Simulation summary

formula & symmetry & method & result \\
\hline
bcc Bi & - & r2SCAN+rVV10 & states at Fermi level with spin-orbit coupling 0.64 per eV per atom \\
Ta₂Nb₃O₁₂ & Pbcn & r2SCAN & states at Fermi level with spin-orbit coupling 0.33 per eV per atom; cohesive energy with spin-orbit coupling 6.87 eV/atom \\